Computed values

The reaction O-H* + WF6 → O-WF5* + HF (first ligand exchange) on α-cristobalite SiO2(101) with 2.4 OSiMe3 and 2.4 OH per nm² (1.63 nm² cell) was studied in RPBE//r2SCAN+rVV10 (remark: not checked against measurements), where its reactant E_ad (negative for exothermic adsorption) equals 0.72 eV, its ΔE_rxn (separated reactants → separated products) equals 1.08 eV, its ΔE from infinitely separated reactants to infinitely separated products for the best of the sites tested equals 1.00 eV, its reaction energy from isolated reactants to adsorbed products (before desorption) equals 1.03 eV and its energy required to desorb the gaseous product equals 0.05 eV.